Computed values

CoPtCu (100) (space group No. 107), 5.3 Å thick / r²SCAN / magnetization M: 0.81 μ_B/atom